First-principles data

Ru-doped Σ13 (510)[001] symmetric tilt grain boundary in bcc Mo, solute at its minimum-energy site, area per solute 0.76 nm² by r2SCAN -> shortest Ru-Mo distance from the solute 2.52 Å, Bader charge of the Ru solute -0.88 e, Voronoi volume of the Ru solute 15.6 Å³
Ru at the coincidence interface of Mo(110) with Al-terminated α-Al2O3(0001), most stable site, one solute atom per 0.77 nm², matched at 11:4 surface cells, rotated by 7.1°, Al2O3 strained by 2.4% and -3.9% by r2SCAN (remark: an idealized interface, with no sites tried inside the Al2O3) -> shortest Ru-Mo distance from the solute 2.66 Å, shortest Ru-Al distance from the solute 2.82 Å, Bader charge of the Ru solute -1.20 e, Voronoi volume of the Ru solute 16.9 Å³